With r2SCAN, we obtain for interstitial C in zinc-blende ZnSe (F-43m) a carbon Bader net charge at a total defect charge of +2 of -0.63 e, a carbon Bader net charge at a total defect charge of +1 of -0.75 e and a carbon Bader net charge at a total defect charge of -1 of -0.93 e.
With r2SCAN, we obtain for a C_Mg center in normal spinel magnesium aluminate a carbon Bader net charge at a total defect charge of +2 of 2.30 e, a carbon Bader net charge at a total defect charge of 0 of 1.04 e, a carbon Bader net charge at a total defect charge of -1 of 0.38 e and a carbon Bader net charge at a total defect charge of -2 of -0.36 e.
With r2SCAN, we obtain for a C_N center in wurtzite indium nitride (P6_3mc) a carbon Bader net charge at a total defect charge of 0 of -1.39 e.
Calculations on a C_i center in cubic calcium fluoride with r2SCAN (remark: the guest may have taken a host atom's site) yield a carbon Bader net charge at a total defect charge of +4 of 2.65 e.
With r2SCAN, we obtain for a C_O center in monoclinic hafnium oxide (Wyckoff position 4e, coordinated by 3 Hf and 1 O at an average distance of 2.19 Å) (remark: this charge state isn't settled) a carbon Bader net charge at a total defect charge of +4 of 1.07 e, a carbon Bader net charge at a total defect charge of +3 of 0.48 e, a carbon Bader net charge at a total defect charge of +1 of -0.53 e, a carbon Bader net charge at a total defect charge of 0 of -1.13 e, a carbon Bader net charge at a total defect charge of -1 of -1.50 e and a carbon Bader net charge at a total defect charge of -2 of -1.82 e.
Calculations on a C_Mo center in molybdenite (molybdenum disulfide) (P6_3/mmc) with r2SCAN+rVV10 (remark: this charge state isn't settled) yield a carbon Bader net charge at a total defect charge of 0 of -0.28 e.
Calculations on substitutional C_O in the a-Ta2O5-based stack between TiN(001) electrodes, O excess 5.2 nm⁻² (interface 1, first electrode layer from the oxide, 1 tantalum and 1 titanium neighbours, N = 8.6×10¹³ cm⁻²) with HSE06 (remark: one site in one model; the defect moves or rebonds away from this site) yield a Bader charge on C of -0.89 e.
Calculations on a C_Si center in alpha-silicon nitride (6c Wyckoff site, 4 N neighbors, mean distance 1.74 Å) with r2SCAN yield a carbon Bader net charge at a total defect charge of 0 of 1.17 e, a carbon Bader net charge at a total defect charge of -1 of 1.10 e and a carbon Bader net charge at a total defect charge of -2 of 0.40 e.
Calculations on C on In's site in bixbyite In2O3 (Ia-3) (on the 24d site with 6 O neighbours at a mean 2.19 Å) with r2SCAN yield a carbon Bader net charge at a total defect charge of +1 of 2.29 e.
With r2SCAN, we obtain for a C_Al center in monoclinic Al7InN8 (Cm) (chemically ordered alloy, 4b site, 4 N neighbors, mean bond length 1.89 Å) a carbon Bader net charge at a total defect charge of +1 of 1.24 e, a carbon Bader net charge at a total defect charge of 0 of 0.90 e and a carbon Bader net charge at a total defect charge of -1 of 0.50 e.
With r2SCAN, we obtain for a C_Sc center in cubic scandium oxide (24d Wyckoff site with 6 oxygen neighbors, average site–O distance 2.12 Å) a carbon Bader net charge at a total defect charge of +1 of 2.33 e and a carbon Bader net charge at a total defect charge of -1 of 1.20 e.
Calculations on a C_O center in tetragonal barium titanate (2c Wyckoff site, 2 Ti neighbors, mean distance 1.99 Å) with r2SCAN (remark: the perfect host is probably unstable at 0 K) yield a carbon Bader net charge at a total defect charge of +4 of 1.15 e, a carbon Bader net charge at a total defect charge of 0 of -1.06 e, a carbon Bader net charge at a total defect charge of -1 of -1.33 e and a carbon Bader net charge at a total defect charge of -2 of -1.55 e.
With r2SCAN+rVV10, we obtain for a C_Al center in cubic AlIn3As4 (P-43m) (ordered alloy) a carbon Bader net charge at a total defect charge of +1 of -0.82 e and a carbon Bader net charge at a total defect charge of 0 of -0.70 e.